Computed values

barium niobium oxide BaNb₆O₁₆ (Amm2) by r2SCAN+rVV10 => formation energy -3.00 eV per atom
BaSBr (Immm) by r2SCAN+D4 (remark: doubtful: it includes the strain energy of another functional's geometry) => formation energy -2.21 eV per atom
CaGeSe₂O₈ (R3̄m) by r2SCAN => formation energy -1.18 eV per atom
ordered In₀.₅Al₀.₅O (Cm) by HSE06 => formation energy -2.09 eV per atom
H₂TaNbO₆ (R3) by RPA@r2SCAN => formation energy -2.00 eV per atom
copper silicide Cu₄Si (I4/m) by OFR2 (remark: doubtful: it includes the strain energy of another functional's geometry) => formation energy -0.05 eV per atom
Cr4RuIr4 (Imm2) by PBEsol => formation energy -0.07 eV per atom
NaYPo₂ (R3̄m) by PET-MAD-S 1.6 (machine-learned potential) => formation energy -1.29 eV per atom